DFT results

[DFT-PBE] Co2GePd2Si (space group P3m1, trigonal): cell volume per atom = 13.6 Å3/atom
[DFT-PBEsol] AlGa3Sb4 (space group P-43m): cell volume per atom = 28.8 Å3/atom
[DFT (r2SCAN)] scandium indium nitride (ScInN2) (space group R-3m, rhombohedral): cell volume per atom = 12.0 Å3/atom
[DFT-PBE] tungsten manganese iron boride (W4MnFeB4) (space group P4/m, tetragonal): cell volume per atom = 10.6 Å3/atom
[PBE+U] rubidium iron nickel oxide (Rb5Fe2NiO6) (space group I-42d, tetragonal): cell volume per atom = 20.4 Å3/atom
[DFT-PBEsol] CGe3Si4 (space group Amm2, orthorhombic): cell volume per atom = 18.1 Å3/atom
[rigid-ion Morse (force field)] strontium titanium zirconium oxide (Sr2TiZrO6) (space group P4/mmm, tetragonal): cell volume per atom = 13.2 Å3/atom
[DFT (LDA)] TiNiSi2 (space group P4/mmm): cell volume per atom = 12.1 Å3/atom
[MACE-MPA-0 (machine-learned potential)] NbO6Pb2Sb (space group Amm2, orthorhombic) (remark: doubtful: it relaxed to a cell whose proportions differ from the given one's by over 8%): cell volume per atom = 17.3 Å3/atom
[GFN1-xTB (tight binding)] TaMo3S8 (space group P-6m2), +1.5% biaxial strain in the (0001) plane (remark: doubtful: it relaxed to a cell whose proportions differ from the given one's by over 8%): cell volume per atom = 18.1 Å3/atom
[Tersoff (force field)] GeSi7 (space group Cm, monoclinic), at 2 gigapascals: cell volume per atom = 19.9 Å3/atom
[DFT-PBE] Ge7Si (space group Pmm2, orthorhombic), (100) in-plane biaxial strain of -1%: cell volume per atom = 23.1 Å3/atom